HSE06 run on Bi₂O₂Te (I4/mmm) (remark: without LO-TO splitting) finished: highest optical phonon frequency at Γ = 399 cm-1
PBEsol run on Pb₂CuZnO₄ (P4/mmm) finished: enthalpy of formation = -0.87 eV atom⁻¹
PET-MAD-S 1.6 (machine-learned potential) run on Ag₂Cu₂TiTe₄ (I4̄2m), under biaxial strain of -1.5% in the (001) plane finished: volume = 26.3 Å^3/atom
r2SCAN run on Ga₂AsSb (P3m1), under 4 GPa pressure finished: volume = 24.3 Å^3/atom